Simulation summary

PBE0-D3(BJ)//ωB97X-D3(BJ) predicts that the gas-phase dissociative electron attachment e⁻ + SnHEt → SnEt + H⁻ (remark: not checked against measurements) has a thermodynamic energy threshold E_thr at 0 K of 1.93 eV. vdW-DF2 gives the HfCl₄ adsorption complex on clean Cu(110) (non-dissociative adsorption, θ = 0.93 nm⁻²) (remark: the same calculation in r2SCAN+rVV10 missed its lab check) an electronic adsorption energy ΔE_ads, exothermic negative of -0.69 eV. PBEsol (partly with r2SCAN force constants) + T-matrix and Boltzmann transport gives a substitutional Gd dopant in cubic diamond (carbon) (defect charge -1, concentration 1e20 cm⁻³, carrier-phonon scattering not included) (remark: the same calculation in r2SCAN missed its lab check on dopants that give free carriers; from a small supercell, whose images affect the defect strongly) an average inverse phonon lifetime due to defects at 4 THz of 45 ns⁻¹, an average inverse phonon lifetime due to defects at 6 THz of 24 ns⁻¹, an average inverse phonon lifetime due to defects at 8 THz of 36 ns⁻¹, an average inverse phonon lifetime due to defects at 12 THz of 96 ns⁻¹, an average inverse phonon lifetime due to defects at 16 THz of 180 ns⁻¹ and an average inverse phonon lifetime due to defects at 24 THz of 140 ns⁻¹. HSE06 on r2SCAN geometries gives a Ga atom (bonded to 5 O at 1.83 to 2.18 Å) in amorphous InGaO_x (In/Ga = 1/1) (sample 3, generated by quenching, no defect introduced) (remark: such values missed their lab check; a learned potential made the glass) a ⁷¹Ga QCC (C_Q) of 16.3 MHz. r2SCAN meta-GGA predicts that an O atom (bonded to 3 In; 3.29 Å from the defect) at an O vacancy (charge 0; the missing O was bonded to 2 In, 1 Ga and 1 Zn; nearest metals Ga at 2.0 Å, Zn at 2.5 Å, In at 2.6 Å, In at 2.9 Å and Zn at 3.3 Å) in amorphous InGaZnO4 of low density (4.75 g/cm³) (remark: such values missed their lab check; a learned potential made the glass) has a ¹⁷O NMR quadrupolar coupling parameter C_Q of 5.58 MHz and an electric field gradient asymmetry parameter of 0.80. r2SCAN meta-GGA predicts that Y-substituted Ga₀.₇₅Sc₀.₂₅N in the rocksalt structure (Y cation-site fraction 2.08%) (fully relaxed, single Ga₃₅Sc₁₂YN₄₈ SQS) (remark: the same calculation in r2SCAN+rVV10 missed its lab check) has an energy above the wurtzite phase of 511.1 meV per formula unit. rev-vdW-DF2 on r2SCAN+rVV10 geometries gives one HCl molecule in carbon-doped oxide (SiCOH) with one CH3 for every three Si (amorphous Si₃₀C₁₀O₅₅H₃₀ model) (remark: not checked against measurements; the glass is a bond-switching model; in some cells one of the path's saddles is unconfirmed, so the barrier may be too low, or the top is approximate, as no saddle converged, or what the saddle joins is unconfirmed, or a lower path may be missing) a median permeation barrier over 5 cells (highest point on the lowest-barrier path through the glass, relative to the free gas) of 0.40 eV and an overall diffusion barrier along the optimal minimum-energy path (MEP) through the glass, referenced to the lowest-energy site (5-cell median) of 0.82 eV. DFT-LDA gives Pca2₁ ZrO₂ with In on 12.5% and Ta on 12.5% of the cation sites (at zero stress, single quasirandom Zr₂₄In₄Ta₄O₆₄ supercell without domain walls, tensor axes: 1 long axis, 3 along P (P = 0 in fluorite)) (remark: not checked against measurements) a C11 of 362 GPa, a C22 of 379 GPa, a C33 of 358 GPa, a C23 of 131 GPa, a C13 of 112 GPa and a C12 of 152 GPa. PBEsol on rescaled r2SCAN geometries predicts that VSi₂ (vanadium disilicide) (space group P6₂22) (remark: not checked against measurements) has a ballistic conductance per cross-sectional area of the bulk crystal for [21̄1̄0] transport at room temperature of 0.430 ×10¹⁵ S/m². r2SCAN meta-GGA gives near-interfacial V_O in an amorphous SiO₂/InGaZnO₄ bilayer, both layers amorphous (at a depth of 4.2 Å in amorphous InGaZnO₄ from interface 1, with 1 Ga and 2 In nearest neighbors, EF = E_VBM of a-InGaZnO₄, relative to molecular O₂) (remark: one site in one model; not converged with the cell's size; not checked against measurements) a ΔEf, charge state 0 of 3.69 eV. r2SCAN+rVV10 predicts that the band of the umbrella of CH3 bonded to C (mixed with the wag of CH2 bonded to C and N; 5 modes per cell) at the reacting site after the step Hf(NEtMe)4 → Hf(NEtMe)3* + NEtMe* on clean Si(100)-p(2×2) with buckled dimers (cell area 1.2 nm²) (remark: the product may have lower forms) has a participation of the named motion in the band of 63 %. HISS + transition-state theory with r2SCAN prefactors predicts that oxygen vacancy in amorphous mixed In–Zn oxide, metal ratio In:Zn = 1:5 (number of atoms: 150, sample index: 2) (remark: a learned potential made the glass; not checked against measurements; a lower path may be missing) has a log₁₀ Dq (cm² s⁻¹), q = +2, at 100 °C of -26.3, a log₁₀ Dq (cm² s⁻¹), q = +2, at 200 °C of -20.9, a log₁₀ Dq (cm² s⁻¹), q = +2, at 300 °C of -17.3 and a log₁₀ Dq (cm² s⁻¹), q = +2, at 400 °C of -14.8. DFT (PBEsol) gives the band of the antisymmetric Si-C stretch of CH3 bonded to Si (mixed with the rock of CH3 bonded to Si; one mode per cell) at the reacting site after the step O-H* + SiMe3(NMe2) → O-SiMe3* + HNMe2 on hydroxylated monoclinic ZrO2(-111), with 4.5 bridging OH per nm² (1.3 nm² cell) (remark: such values missed their lab check in r2SCAN+rVV10; the product may have lower forms) a harmonic frequency of 659 1/cm. scalar-relativistic r2SCAN predicts that an isolated neutral V–W atom pair (lowest-energy state found, ratio of the interatomic potential to the unscreened nuclear repulsion) (remark: not checked against measurements; r2SCAN's free V atom has a configuration that isn't the lowest in CCSD(T); lacks spin-orbit coupling, which matters here) has a screening function at r = 1.6 Å of 2.91e-05, a screening function at r = 1.8 Å of -0.000163 and a screening function at r = 2 Å of -0.000212. DD-r2SCAN gives a vacancy of O next to interstitial H in HfZrO4 (space group Pc) (an ordered alloy, in its lowest form at each charge) (remark: the supercell may bias an open shell's anisotropy; not checked against measurements) a gradient of formation energy against tensile biaxial strain, (001) plane, charge -2, p-type limit (EF at VBM) of 71 meV/% and a ∂E_form/∂ε for [100] uniaxial loading with free lateral relaxation, tensile strain positive, charge -2, Fermi energy at the VBM of 53 meV/%. LAK on r2SCAN geometries predicts that an O atom (neighbours Ga at 1.83 Å (which has 4 O), Ga at 1.88 Å (4 O), Ga at 1.92 Å (5 O); 2.4 Å from the defect) at an O vacancy (charge 0; the missing O was bonded to 2 In and 2 Ga; nearest metals In at 1.9 Å, Ga at 2.2 Å, In at 2.3 Å, Ga at 2.4 Å and In at 2.9 Å) in amorphous In-Ga-Zn-O (In:Ga:Zn = 3:2:1) (remark: such values missed their lab check; a learned potential made the glass) has a ¹⁷O NMR quadrupolar coupling parameter C_Q of 5.34 MHz and an electric field gradient asymmetry parameter of 0.50.